Computed values

r2SCAN+U+rVV10 run on MnNaBr3 in R3c, No. 161 finished: magnetization M = 0.0 μB per atom